First-principles data

When a neutral Al vacancy (V_Al) in orthorhombic AlMgB4 in Immm (24-atom supercell) is calculated with rev-vdW-DF2, the D(E) averaged from about 0.4 eV below to about 0.4 eV above E_F is 0.212 states/eV per atom.
We ran rev-vdW-DF2 on rhombohedral ZnTlY3As3P in R3m and found that its electron effective mass m* is 0.70 m0.
When Ti4Pt12Si15Ge in Cm is calculated with DFT (PBEsol), the D(E) averaged from about 0.4 eV below to about 0.4 eV above E_F is 0.493 states/eV per atom.
We ran DFT (PBEsol) on B20 RuGe in P2_13 and found that its length of lattice vector a is 4.829 Å, its D_calc is 10.24 g cm⁻³, its average nearest-neighbour interatomic distance is 2.449 Å and its shortest nearest-neighbor distance is 2.449 Å. When it is measured, a = 4.846 Å (FeSi type, x-ray diffraction).
When the (100) surface of Cu2NiSn in Pmn21 (4.3 Å film) is calculated with DFT (PBEsol), the D(E) averaged from about 0.2 eV below to about 0.2 eV above E_F is 0.608 states/eV per atom.
We ran optB88-vdW on the tetragonal CuAgO (100) surface in P4_322 (t_film = 4.4 Å) and found that its surface formation energy is 0.90 J m-2.
When V substituting for Mo (site 2 of 2) in WMoS2Se2 in Pm (1 in 4) is calculated with DFT-LDA, the theoretical electronic gap between occupied and empty levels is 0.000 eV.
When a neutral Cu interstitial in LiNbF6 in R-3 (under -2% of biaxial strain in the (0001) plane ({111} on the underlying cubic axes), 32-atom cell) is calculated with DFT (PBEsol), the total spin magnetic moment of the cell is 1 μB and the maximum local spin moment is 0.214 μB.